DFT results

Task: estimate the r2SCAN+rVV10 result for a surface N atom (bonded to 2 H and 2 Si; donating an H bond to Br; 0.8 Å below the adsorbate-free surface's top heavy atom) beside reacted HBr (split into Br (with no bond to the surface) and H (on N)) on non-crystalline Si$_{3}$N$_{4}$ with 4.3 F and 4.3 NH terminations per nm² (adsorbed at an areal density of 0.86/nm²) (remark: one small patch, and a learned potential made the glass; the surface is metastable, as it has a lower form; other products may be lower).
Answer: min. N-H bond distance 1.02 angstrom, longest N–H bond length 1.10 angstrom, min. N-Si bond distance 1.82 angstrom, longest N–Si bond length 1.84 angstrom and H···Br distance of the donated hydrogen bond 1.98 angstrom